Computed values

| Compound | Symmetry | Theory | Remark | CBM effective mass [m_e] |
|---|---|---|---|---|
| Al4As3B4N4P | #187 | mBJ | doubtful: the gap is so narrow that the bands may be inverted | 0.13 |